DFT results

Formula, System, Method, Remark, "Base-10 logarithm of the forward rate per unoccupied site in s⁻¹, from the gas at 1 Torr, 25 °C", "Base-10 logarithm of the forward rate per unoccupied site in s⁻¹, from the gas at 1 Torr, 250 °C", "Base-10 logarithm of the forward rate per unoccupied site in s⁻¹, from the gas at 1 Torr, 600 °C"
mono-H-terminated Si(100)-(2×1) (one H bonded to each dimer atom), "etch step (*Si)2(*SiH)SiF + H2O2(g) → (*Si)2SiF(OH) + *SiH(OH) (H2O2 breaking the Si-Si dimer bond), A = 1.18 nm² per surface cell", transition-state theory on rev-vdW-DF2//r2SCAN+rVV10, r2SCAN+rVV10 missed its lab check on barriers; a higher saddle may lie on the way; a lower path may exist; a structure isn't fully relaxed; other bonds change too, -9.0, -4.3, -1.6